Computed values

formula; symmetry; functional; B0 [GPa]
NaNb6Te6Se2; P-3; r²SCAN+rVV10; 77
CaNi3Ga2; P6/mmm, no. 191; r²SCAN+rVV10; 124